Compound	Space group	observed	Method	Formation energy from the elements [eV/atom]
thorium hexaboride (ThB6)	No. 221	formation enthalpy -228 kJ/mol (cubic, 298 K)	DFT (r2SCAN)	-0.53